Simulation summary

PBEsol run on tetragonal CeCo2Ga2 in I4/mmm, #139 finished: volume = 15.9 Å³ per atom
PBEsol run on triclinic K2Sn4SeS7 in P1, #1, +1% biaxial strain in the (010) plane finished: volume = 29.4 Å³ per atom
PET-OMAD-S (machine-learned potential) run on delafossite PdCoO2 in R-3m finished: volume = 10.1 Å³ per atom
PBEsol run on LiMgFeO3 in Imm2, -1.5% uniaxial strain along [001] (remark: doubtful: it relaxed to a cell whose proportions differ from the given one's by over 8%) finished: volume = 8.9 Å³ per atom